DFT results

| compound | symmetry | method | result |
|---|---|---|---|
| tau-Co$_{23}$B$_{6}$ | - | r2SCAN meta-GGA | distance between the nearest cobalt and boron atoms 2.07 Å; smallest cobalt–cobalt separation d$_{min}$ 2.33 Å |
| C$_{8}$H$_{12}$CuN$_{4}$O$_{6}$V$_{2}$ | P2$_{1}$/c, monoclinic | r2SCAN+rVV10 | distance between the nearest carbon and hydrogen atoms 1.08 Å; distance between the nearest carbon and nitrogen atoms 1.33 Å; distance between the nearest vanadium and oxygen atoms 1.61 Å; distance between the nearest copper and oxygen atoms 1.90 Å |
| RhRuY$_{2}$ | P4/mmm, tetragonal | r2SCAN meta-GGA | distance between the nearest yttrium and rhodium atoms 2.95 Å; distance between the nearest yttrium and ruthenium atoms 2.95 Å |
| GaCo$_{8}$Mn$_{4}$Si$_{3}$ | R$\bar{3}$m, rhombohedral | r2SCAN meta-GGA | distance between the nearest cobalt and silicon atoms 2.38 Å; distance between the nearest manganese and cobalt atoms 2.38 Å; distance between the nearest cobalt and gallium atoms 2.45 Å |
| ordered Mg$_{0.25}$Hg$_{0.75}$Te | Pmn2$_{1}$, orthorhombic | r2SCAN+rVV10 | distance between the nearest magnesium and tellurium atoms 2.78 Å; distance between the nearest mercury and tellurium atoms 2.82 Å |
| C$_{9}$H$_{13}$NO$_{3}$S$_{2}$ | Pmn2$_{1}$, orthorhombic | r2SCAN+rVV10 | distance between the nearest carbon and hydrogen atoms 1.08 Å; smallest carbon–carbon separation d$_{min}$ 1.39 Å; distance between the nearest oxygen and sulfur atoms 1.46 Å; distance between the nearest carbon and nitrogen atoms 1.49 Å; distance between the nearest carbon and sulfur atoms 1.77 Å |
| C$_{14}$H$_{24}$N$_{6}$O$_{12}$S$_{2}$Zn | P$\bar{1}$, triclinic | r2SCAN+rVV10 | distance between the nearest hydrogen and oxygen atoms 0.98 Å; distance between the nearest nitrogen and hydrogen atoms 1.01 Å; distance between the nearest hydrogen and carbon atoms 1.09 Å; distance between the nearest carbon and oxygen atoms 1.23 Å; distance between the nearest nitrogen and carbon atoms 1.35 Å; distance between the nearest oxygen and sulfur atoms 1.53 Å |
| AuNiBa$_{3}$ | C2/m, monoclinic | r2SCAN+rVV10 | smallest nickel–nickel separation d$_{min}$ 2.26 Å; distance between the nearest barium and nickel atoms 2.96 Å; smallest gold–gold separation d$_{min}$ 3.27 Å; distance between the nearest barium and gold atoms 3.30 Å |